Q: What does GLLB-SC give for CaMgP2Te3Se3 [P1, triclinic]?
A: The computed energy gap is 2.7 eV.

Task: estimate the DFT (PBEsol) result for Cd3PdGa3Sn2 [P-62m, hexagonal].
Answer: V/N 21 Å³ per atom

Task: estimate the DFT (PBEsol) result for Pt6Mn5Fe [C2/m] (remark: doubtful).
Answer: mass density 14.90 g cm⁻³, average nearest-neighbour interatomic distance 2.640 Å, length of lattice vector a 9.144 Å, unit cell dimension b 5.528 Å, lattice constant c 7.951 Å and ∠(a, c) of the conventional cell 123.6 °

Task: estimate the DFT (PBEsol) result for V3HfCN3 [P4/mmm, tetragonal].
Answer: V/N 10 Å³ per atom

Task: estimate the rMS-RPBEl result for As2SSe2 [C2/m] (at 2 GPa) (remark: doubtful).
Answer: strong-absorption onset (α = 10 μm⁻¹) 1.167 eV and extinction coefficient k at 589 nm 2.236

Q: What does WC give for BaScIn2O6 [R-3, rhombohedral]?
A: The DOS within ~0.2 eV of EF is 1.056 states/eV per atom.

Task: estimate the MS0 result for LaCuSb2O7Cl [P4/mmm].
Answer: DOS within ~0.4 eV of EF 0.222 states/eV per atom and largest local magnetic moment (spin contribution) 0.000 μB

Q: What does optB88-vdW give for Ti3SiB [Cmcm, orthorhombic] (remark: doubtful: it includes the strain energy of another functional's geometry)?
A: The ΔEf is -0.6 eV/atom.